tetragonal In2ZnTi5 (I4/mmm, tetragonal) by DFT (r2SCAN) → Ti 3d electron count per atom (filled states) 3.0, centroid of the occupied Ti 3d PDOS (EF = 0) -1.23 eV, Zn 3d electron count per atom (filled states) 9.9, centroid of the occupied Zn 3d PDOS (EF = 0) -6.89 eV, In 5s electron count per atom (filled states) 1.1, centroid of the occupied In 5s PDOS (EF = 0) -6.33 eV
monoclinic TaU3K2O12 (C2/m, monoclinic) by r2SCAN+U → K 3p electron count per atom (filled states) 6.0, VBM-referenced center of mass of the occupied K 3p partial DOS -13.18 eV, U 6d electron count per atom (filled states) 1.6, VBM-referenced center of mass of the occupied U 6d partial DOS -4.00 eV, U 5f electron count per atom (filled states) 2.4, VBM-referenced center of mass of the occupied U 5f partial DOS -2.45 eV